{"formula": "methylated a-SiO2 representing SiOCH, with surface densities of 2.8 nm⁻² for Si-CH3 and 1.4 nm⁻² for OH", "case": "tetrakis(dimethylamido)hafnium adsorbed on a full inhibitor layer of acetic acid (bound by AcOH + OH* → C2H3O2* + H2O; 0.7 per nm²), supercell area of 1.45 nm²", "xc": "transition-state theory on HSE06-D3(BJ)//r2SCAN+rVV10", "remark": "not checked against measurements; one patch of a glass that a learned potential made; the slab may have a lower form; with estimated vibrations", "Arrhenius activation energy of molecular desorption at 250 °C [eV]": 0.82, "150 °C rate constant for desorption as the intact molecule, as log10(k/s⁻¹)": 9.3, "250 °C rate constant for desorption as the intact molecule, as log10(k/s⁻¹)": 11.2, "350 °C rate constant for desorption as the intact molecule, as log10(k/s⁻¹)": 12.5}